We ran HSE06-D3(BJ)//r2SCAN+rVV10 on the etch step (*Si)SiF3 + H2O(g) → *SiH + SiF3(OH)(g) (H2O breaking the last Si-Si back bond; once the site has reacted with 2 HF) on Si(100)-(2×1) surface with every surface dimer terminated by one H per atom (1.18 nm² cell) (remark: r2SCAN+rVV10 missed its lab check on barriers) and found that its activation barrier relative to the adsorbed state is 1.53 eV, its apparent activation barrier relative to the separated reactants is 1.31 eV, its reverse barrier from the adsorbed products is 2.67 eV and its max_(i<j) (Ej − Ei) along the reaction path, including desorption is 1.53 eV.

We ran HSE06-D3(BJ)//r2SCAN+rVV10 on the reaction O-H* + SiMe3Cl → O-SiMe2Cl* + CH4 (first ligand exchange) on low-cristobalite SiO2(101) with 4.9 single silanol groups per square nanometre (1.63 nm² cell) (remark: r2SCAN+rVV10 missed its lab check on barriers; a lower path may exist; other bonds change too) and found that its activation barrier relative to the adsorbed state is 1.95 eV, its relative energy of the transition state (zero = separated reactants) is 1.33 eV, its reverse barrier from the adsorbed products is 3.00 eV and its ΔE‡_overall, largest rise from any state to a subsequent one, desorption step included is 1.95 eV.